First-principles data

We ran DFT (LDA) on AlGaIn2Se6 (P-6m2) and found that its formation energy is -0.47 eV/atom. We ran r2SCAN+rVV10 on Ga4PBi2Sb (I-42m) (uniaxial [001] strain of +4.5%) and found that its energy relative to the unstrained cell is 10.71 meV/atom and its uniaxial stress, positive in tension is 2.905 GPa. We ran PBE+U on Mn2KRbF8 (C2/m) and found that its calculated gap between filled and empty bands at the mesh's k-points, which can be wider than the band gap (0 if under 0.1 eV) is 1.36 eV. When PdPtSe3S (P21) is calculated with DFT-PBEsol (remark: doubtful: it includes the strain energy of another functional's geometry), the formation energy is -0.27 eV/atom.